Within PET-OMat-S (machine-learned potential), rhombohedral NaAsSe2 (space group R-3m, rhombohedral) is found to have an elastic stiffness c44 of 21.48 GPa, a ν_H of 0.252, a longitudinal wave velocity of the polycrystalline aggregate of 3.979 km s⁻¹, a transverse wave speed c_T in a polycrystalline solid of 2.292 km s⁻¹ and a Θ_D (elastic) of 263.8 K. Within GGA-PBEsol, trigonal AgTlSnF6 (space group P312, trigonal) is found to have an elastic stiffness c44 of 9.59 GPa, a ν_H of 0.382, a longitudinal wave velocity of the polycrystalline aggregate of 2.490 km s⁻¹, a transverse wave speed c_T in a polycrystalline solid of 1.089 km s⁻¹ and a Θ_D (elastic) of 136.7 K.